| Formula | Space group | Theory | Computed bandgap [eV] |
|---|---|---|---|
| CsRb3P2Br10 | Pmm2 | PBEsol | 2.22 |